Q: What does DFT (r2SCAN) give for the point defect Ca$_{\mathrm{In}}$ in ZB indium monoarsenide (q = -1)?
A: The separation between the calcium atom and each of its 4 nearest arsenic atoms is 2.80 angstrom.